Task: estimate the DFT-r2SCAN result for the 197Au Mössbauer spectrum of Ba2MgPtAu [P4/nmm].
Answer: quadrupolar splitting for Au -0.53 mm/s, Au-site Vzz -4.98 ×10²¹ V/m² and electric field gradient asymmetry η at the gold nucleus 0.00

Task: estimate the DFT-r2SCAN result for the 193Ir Mössbauer spectrum of Li4CoIrO6 [C2].
Answer: quadrupolar splitting for Ir 3.81 mm/s, Ir-site Vzz 24.4 ×10²¹ V/m² and electric field gradient asymmetry η at the iridium nucleus 0.31

Task: estimate the DFT-r2SCAN result for the 197Au Mössbauer spectrum of AgAuO2 [P21/c].
Answer: quadrupolar splitting for Au 1.54 mm/s, Au-site Vzz 14.4 ×10²¹ V/m² and electric field gradient asymmetry η at the gold nucleus 0.20

Q: What does DFT-r2SCAN give for the 197Au Mössbauer spectrum of Ca5Au2N4 [P4/ncc]?
A: The quadrupolar splitting for Au is -7.29 mm/s, the Au-site Vzz is -68.7 ×10²¹ V/m² and the electric field gradient asymmetry η at the gold nucleus is 0.05.

Task: estimate the r2SCAN+rVV10 result for Sn-119 Moessbauer spectrometry of rhombohedral GaSnBiTe [R3m].
Answer: quadrupolar splitting for Sn 0.32 mm/s and Sn-site Vzz -3.84 ×10²¹ V/m²

Task: estimate the DFT-r2SCAN result for the 197Au Mössbauer spectrum of Ba3Sr4Au2 [C2/m].
Answer: quadrupolar splitting for Au 0.34 mm/s, Au-site Vzz 2.99 ×10²¹ V/m² and electric field gradient asymmetry η at the gold nucleus 0.59

Q: What does DFT-r2SCAN give for the 197Au Mössbauer spectrum of Ca2Au6Ge [P-3m1]?
A: The quadrupolar splitting for Au is -1.17 mm/s, the Au-site Vzz is -11.0 ×10²¹ V/m² and the electric field gradient asymmetry η at the gold nucleus is 0.23.

Task: estimate the DFT-r2SCAN result for the 197Au Mössbauer spectrum of K8Au2OSe [Cmmm].
Answer: quadrupolar splitting for Au -0.91 mm/s, Au-site Vzz -8.25 ×10²¹ V/m² and electric field gradient asymmetry η at the gold nucleus 0.51

Q: What does DFT-r2SCAN give for the 193Ir Mössbauer spectrum of Ta2Ir2GaSb [I-42d]?
A: The quadrupolar splitting for Ir is -1.99 mm/s, the Ir-site Vzz is -11.4 ×10²¹ V/m² and the electric field gradient asymmetry η at the iridium nucleus is 0.90.

Task: estimate the DFT-r2SCAN result for Ir-193 Moessbauer spectrometry of hexagonal Zr3RhIr2Ga3 [P-62m].
Answer: quadrupolar splitting for Ir 6.33 mm/s, Ir-site Vzz 41.1 ×10²¹ V/m² and electric field gradient asymmetry η at the iridium nucleus 0.00

Q: What does DFT-r2SCAN give for Ir-193 Moessbauer spectrometry of tetragonal CaIrGe [P4/nmm]?
A: The quadrupolar splitting for Ir is 1.06 mm/s, the Ir-site Vzz is 6.87 ×10²¹ V/m² and the electric field gradient asymmetry η at the iridium nucleus is 0.00.

Task: estimate the DFT-r2SCAN result for Au-197 Moessbauer spectrometry of monoclinic Ca3Au2In4 [C2/m].
Answer: quadrupolar splitting for Au 3.98 mm/s, Au-site Vzz 37.6 ×10²¹ V/m² and electric field gradient asymmetry η at the gold nucleus 0.03